La2IrSi3 (Fmmm) by r²SCAN => worst-axis resistivity scaling figure of merit ρ0 × λ 54.8 ×10⁻¹⁶ Ω m²
HfZrCu2Ga2 (#187) by r²SCAN => nearest-neighbour bond length d(Cu–Ga) 2.43 Å, nearest-neighbour bond length d(Hf–Cu) 2.74 Å, nearest-neighbour bond length d(Zr–Ga) 2.83 Å
Ag2TeSe3 (#71) by r²SCAN => Re εr at 633 nm wavelength 1.2, Im(ε) at 633 nm 32
RbBiGeSe3 (#11) by r2SCAN+rVV10 => number of 4p electrons per rubidium atom in filled states 6.0, barycentre of the filled part of the Rb 4p band referenced to the valence band edge Ev -11.20 eV, number of 6s electrons per bismuth atom in filled states 2.0, barycentre of the filled part of the Bi 6s band referenced to the valence band edge Ev -10.19 eV, number of 6p electrons per bismuth atom in filled states 2.2, number of 4s electrons per germanium atom in filled states 1.7